an extra Mg atom in amorphous Al2O3 (charge +2, mean over cells' lowest sites) was studied in r2SCAN (remark: a learned potential made the glass), where its Q_B(Mg) equals 1.76 e and its M_tot equals 0 μ_B.
Within PBEsol, cleavage through a sheet of Mg on Co sites in the (0001) plane of hexagonal Co in No. 194 (Mg in the uncleaved crystal, Mg areal density 4.78 nm⁻², i.e. 1 per 4 primitive 2D cells, uncharged cell, interlayer spacing 1.98 Å at the cut) is found to have a net Bader charge of magnesium of 1.49 e, a shortest Mg-Co interatomic distance of 2.457 Å, a μ(Mg) of 0.05 μ_B and an expansion perpendicular to the sheet of 0.14 Å.
The C_O–Mg_Hf pair in m-HfO2 (charge +2, on the O site with 3 Hf at 2.04 to 2.14 Å, atom: Mg with 6 O at 1.96 to 2.44 Å and 1 C at 2.34 Å, part of the defect) was studied in r2SCAN, where its Mg Bader charge q (ground state) equals 1.68 e.
one extra Mg atom in porous carbon-doped silicon oxide (SiCOH) with two methyl groups for each three Si (defect charge +2, energetically preferred site of each cell, arithmetic mean over cells) was studied in r2SCAN (remark: the glass is a bond-switching model), where its Q_B(Mg) equals 1.78 e and its M_tot equals 0 μ_B.
A surface Mg atom (bonded to 5 O, and to O of the adsorbate; 0.2 Å above the adsorbate-free surface's top heavy atom; one of 2 alike) beside intact adsorbed HCOOH on MgO(100) (clean surface) (surface coverage 0.71 nm⁻²) was studied in r2SCAN on r2SCAN+rVV10 geometries (remark: at best metastable, as a reacted form is lower), where its ground-state QTAIM charge of Mg equals 1.68 e, its Bader charge on Mg in the core-hole state, including the charge of the hole equals 2.28 e and its difference between the highest and lowest initial-state Mg 2p3/2 shifts of like atoms equals 0.09 eV.
one Mg atom on a substrate-free 1T-HfSe2 single layer with an isolated Se vacancy in the upper atomic plane of Se (relaxed adsorption configuration, approached from below) was studied in r2SCAN+rVV10, where its Q_B(Mg) equals 1.65 e, its Hirshfeld magnetic moment of Mg equals 0.01 μ_B, its M_tot equals 2 μ_B and its nearest-neighbour Mg–Se distance equals 2.44 Å.
Within r2SCAN, an added Mg atom in a-Ti42Si8N50 (seeded in the largest open-volume sites and relaxed, site-averaged) (remark: a learned potential made the glass) is found to have a Q_B(Mg), relaxed site of 1.69 e, a Bader volume of Mg at its equilibrium site of 5.3 Å^3, a magnetic moment on Mg at its relaxed site of 0.0 μ_B and a relaxed NN distance around Mg of 2.06 Å.
Within r2SCAN, an extra Mg atom in amorphous SiO2 (charge +2, mean over cells) (remark: a learned potential made the glass) is found to have a Bader atomic charge of Mg at the migration starting point of 1.78 e, a net spin moment at the start of migration of 0 μ_B, a first-neighbor distance of Mg at the starting point of the migration path of 1.99 Å and a strain energy of the glass in the initial state of migration of 1.97 eV.